h-BN, B-site Si complexed with B on the N site, at the measured lattice, charge 0, spin 1/2, about Cs symmetry, nucleus: B with 2 N at 1.45 to 1.46 Å and 1 B at 1.61 Å, 1.61 Å from the atom with the most spin, mean of 2 alike | r²SCAN on HSE06 geometries | e²qQ/h for ¹¹B 4.28 MHz | spin-up minus spin-down electron count in the atom's Voronoi cell 0.050 electrons